DFT results

Compound; Case; Theory; Remark; Result
amorphous Ta2O5 with 4.7×10¹⁴ OH/cm²; reaction O-H* + Hf(OiPr)4 → O-Hf(OiPr)3* + iPrOH (Hf(OiPr)4 = tetraisopropoxohafnium), 1.27 nm² supercell, gas pressure 10 Pa; transition-state theory on r²SCAN+rVV10; "not checked against measurements; an upper limit; one patch of a glass that a learned potential made; the path is probably at a poor site; the slab has a lower form"; "Arrhenius activation energy of desorption of the gaseous product (250 °C) 0.52 eV; log10 of the prefactor of desorption of the gaseous product in s⁻¹ (250 °C) 17.1; log10 of the rate constant of desorption of the gaseous product in s⁻¹ (250 °C) 12.0"
amorphous TiO2 with 4.1×10¹⁴ OH/cm²; reaction O-H* + MoO2(acac)2 → O-MoO2(acac)* + Hacac (MoO2(acac)2 = bis(acetylacetonato)dioxomolybdenum), 1.46 nm² supercell, gas pressure 10 Pa; transition-state theory on r²SCAN+rVV10; "not checked against measurements; a lower, reacted state exists; one patch of a glass that a learned potential made; with estimated vibrations"; "Arrhenius activation energy of desorption of the gaseous product (250 °C) 0.86 eV; log10 of the prefactor of desorption of the gaseous product in s⁻¹ (250 °C) 17.9; log10 of the rate constant of desorption of the gaseous product in s⁻¹ (250 °C) 9.6"
a-Si3N4 with an areal density of 4.3 per nm² for NH2 and 4.3 per nm² for NH; reaction N-H* + MoOF4 → N-MoOF3* + HF, 1.16 nm² supercell, gas pressure 10 Pa; transition-state theory on rev-vdW-DF2//r²SCAN+rVV10; "not checked against measurements; its edge-sharing tetrahedra may be unusually reactive; one patch of a glass that a learned potential made; the slab has a lower form; with estimated vibrations"; "Arrhenius activation energy of desorption of the gaseous product (250 °C) 0.43 eV; log10 of the rate constant of desorption of the gaseous product in s⁻¹ (250 °C) 10.2"
amorphous SiO2 with 4.1×10¹⁴ OH/cm²; reaction O-H* + AlMe2(OiPr) → O-AlMe2* + iPrOH (AlMe2(OiPr) = isopropoxodimethylaluminium), 1.45 nm² supercell, gas pressure 10 Pa; transition-state theory on ωB97M-V//r²SCAN+rVV10; "not checked against measurements; an upper limit; one patch of a glass that a learned potential made; the slab has a lower form"; "Arrhenius activation energy of desorption of the gaseous product (250 °C) 0.78 eV; log10 of the rate constant of desorption of the gaseous product in s⁻¹ (250 °C) 9.5"
amorphous HfO2 with 6.7×10¹⁴ OH/cm²; "reaction [C4H10O3P]H* + Ru(EtCp)2 → [C4H10O3P]Ru(EtCp)* + EtCpH (Ru(EtCp)2 = bis(ethylcyclopentadienyl)ruthenium) at a full inhibitor layer of butylphosphonic acid (bound by BuPO3H2 + OH* → PC4H10O3* + H2O; 3.3 per nm²), 1.19 nm² supercell, gas pressure 10 Pa"; transition-state theory on optB88-vdW//r²SCAN+rVV10; "not checked against measurements; one patch of a glass that a learned potential made; with estimated vibrations"; "Arrhenius activation energy of desorption of the gaseous product (250 °C) 0.82 eV; log10 of the rate constant of desorption of the gaseous product in s⁻¹ (250 °C) 10.8"
amorphous Al2O3 with 7.2 OH per nm²; "reaction [C2H5O]* + MoCl5 → Cl* + [C2H5O]MoCl4 at a full inhibitor layer of ethanol (bound by EtOH + OH* → C2H5O* + H2O; 5.4 per nm²), 1.11 nm² cell, gas at 10 Pa"; transition-state theory on optB88-vdW//r²SCAN+rVV10; "not checked against measurements; in the adsorbed product the ligand only bridges to the surface; one patch of a glass that a learned potential made; the slab has a lower form; with estimated vibrations"; "Arrhenius activation energy of desorption of the gaseous product (400 °C) 1.47 eV; log10 of the rate constant of desorption of the gaseous product in s⁻¹ (400 °C) 9.9"
hydroxylated monoclinic ZrO2 (-111) surface with a bridging OH density of 4.5 nm⁻²; "reaction [C4H9S]* + Hf(NMe2)4 → NMe2* + [C4H9S]Hf(NMe2)3 (Hf(NMe2)4 = tetrakis(dimethylamido)hafnium) at a full inhibitor layer of butanethiol (bound by BuSH + OH* → C4H9S* + H2O; 3.0 per nm²), 1.33 nm² supercell, gas pressure 10 Pa"; transition-state theory on ωB97M-V//r²SCAN+rVV10; "not checked against measurements; in the adsorbed product the ligand only bridges to the surface; with estimated vibrations"; "Arrhenius activation energy of desorption of the gaseous product (250 °C) 1.68 eV; log10 of the rate constant of desorption of the gaseous product in s⁻¹ (250 °C) 8.3"
amorphous MoO3 with 4.1 OH/nm² (model of the native oxide on Mo); "reaction Ru(tmm)(CO)3 → Ru(tmm)(CO)2* + CO (Ru(tmm)(CO)3 = tricarbonyl(trimethylenemethane)ruthenium) at a full inhibitor layer of acetic acid (bound by AcOH + OH* → C2H3O2* + H2O; 4.1 per nm²), 1.46 nm² supercell, gas pressure 10 Pa"; transition-state theory on r²SCAN+rVV10; "not checked against measurements; a structure isn't fully relaxed; one patch of a glass that a learned potential made; the reference layer relaxed to a lower form; with estimated vibrations"; "Arrhenius activation energy of desorption of the gaseous product (250 °C) 0.17 eV; log10 of the prefactor of desorption of the gaseous product in s⁻¹ (250 °C) 13.9; log10 of the rate constant of desorption of the gaseous product in s⁻¹ (250 °C) 12.3"
Cu2O(100) with 5.6 bridging OH per nm² (a model of copper's native oxide); reaction O-H* + Hf(OtBu)4 → O-Hf(OtBu)3* + tBuOH (Hf(OtBu)4 = tetrakis(tert-butoxo)hafnium), 1.43 nm² cell, gas at 10 Pa; transition-state theory on optB88-vdW//r²SCAN+rVV10; not checked against measurements; "Arrhenius activation energy of desorption of the gaseous product (250 °C) 0.74 eV; log10 of the rate constant of desorption of the gaseous product in s⁻¹ (250 °C) 11.7"
clean copper (111) surface; "reaction [C2H5S]* + Ru(tmm)(CO)3 → [C2H5S]Ru(tmm)(CO)2* + CO (Ru(tmm)(CO)3 = tricarbonyl(trimethylenemethane)ruthenium) at a full inhibitor layer of ethanethiol (bound by EtSH → C2H5S* + ½ H2; 6.1 per nm²), less one molecule per cell,, 1.48 nm² supercell, gas pressure 10 Pa"; transition-state theory on rev-vdW-DF2//r²SCAN+rVV10; "not checked against measurements; with estimated vibrations"; "Arrhenius activation energy of desorption of the gaseous product (250 °C) 0.12 eV; log10 of the rate constant of desorption of the gaseous product in s⁻¹ (250 °C) 12.8"
AlN(0001) with 3/4 ML NH2 and 1/4 ML NH3 on the top-layer Al atoms; reaction Mo(MeCp)(CO)2(NO) → Mo(MeCp)(CO)(NO)* + CO (Mo(MeCp)(CO)2(NO) = dicarbonyl(methylcyclopentadienyl)(nitrosyl)molybdenum), 1.00 nm² supercell, gas pressure 10 Pa; transition-state theory on ωB97M-V//r²SCAN+rVV10; "not checked against measurements; the polar slab has an unscreened field"; "Arrhenius activation energy of desorption of the gaseous product (250 °C) 0.11 eV; log10 of the rate constant of desorption of the gaseous product in s⁻¹ (250 °C) 12.6"